RuFeIr4 in #47, neutral Fe vacancy, calculated in a cell of 36 atoms / r2SCAN meta-GGA / D(E) averaged from about 0.4 eV below to about 0.4 eV above E_F 0.963 states/eV per atom / spin polarization around the Fermi energy -2.62 % / total spin moment m_s of the cell 13.93 μ_B / largest local spin magnetic moment μ_spin 3.132 μ_B
ScV4Ru5 (110) in #123, d_slab = 4.2 Å / r2SCAN meta-GGA / work function φ 4.41 eV
Y6RuRh5 in #65 / DFT (PBEsol) / D(E) averaged from about 0.4 eV below to about 0.4 eV above E_F 0.415 states/eV per atom
ZrPtSi in P31m / HSE06 hybrid DFT / calculated ε(lowest unoccupied) − ε(highest occupied) 0.000 eV
K2CdSn in Cmcm, In substituting for Cd, 1 in 8 / DFT (PBEsol) / calculated ε(lowest unoccupied) − ε(highest occupied) 0.000 eV
In3Ga2As4Sb in R3m, (11-20) surface, 4.2 Å film / DFT-LDA (remark: doubtful: it includes the strain energy of another functional's geometry) / surface energy per unit area 0.51 J m⁻²
Ni6ZnGa8 (0001) in #148, d_slab = 9.7 Å / r2SCAN+rVV10 (remark: doubtful: it includes the strain energy of another functional's geometry) / surface energy per unit area 1.79 J m⁻²
AgLiCdSiSeS3 in #1 / DFT (PBEsol) / photon energy at which the absorption coefficient reaches 10 μm⁻¹ 2.858 eV / R(589 nm) 23.13 % / real refractive index (589 nm) 2.848 / extinction coefficient κ (λ = 589 nm) 0.120 / real refractive index (193 nm) 2.294 / extinction coefficient κ (λ = 193 nm) 1.697
Mn2ZnGa9 in #1, distant dopant pair / r2SCAN meta-GGA (remark: doubtful) / pair binding energy (negative = bound) 0.063 eV
CaPd12 in #191, Cd substitutional on Pd (15-fold site), 8.33% Cd doping / HSEsol (remark: doubtful) / D(E) averaged from about 0.4 eV below to about 0.4 eV above E_F 0.714 states/eV per atom
Ag8In3 in C2/m, (110) surface, 3.7 Å film / r2SCAN meta-GGA / surface energy per unit area 0.88 J m⁻²
Ti2Sn3SSe9 in #8, 2D form, 1-layer-thick film / r2SCAN+D3(BJ) (remark: doubtful) / work function φ 6.02 eV
Mn (manganese) in #217, substitutional Cu (site 1 of 4), substituted fraction x = 1/29 / DFT (PBEsol) (remark: doubtful) / substitutional energy 0.46 eV
ordered ZnS0.25Te0.75 (100) in #121, d_slab = 5.9 Å / HSE06 hybrid DFT / average nearest-neighbor distance ⟨d_NN⟩ 2.520 Å / film thickness measured between the outermost atomic centers 3.746 Å / minimum distance between any two atoms 2.408 Å
Ba3NF3 in #11, Se substitutional on N, substituted fraction x = 1/4 / optB88-vdW (remark: doubtful: it includes the strain energy of another functional's geometry) / substitutional energy -0.58 eV
Ca2NiC2 (010) in #164, d_slab = 8.9 Å / MVS / D(E) averaged from about 0.2 eV below to about 0.2 eV above E_F 0.465 states/eV per atom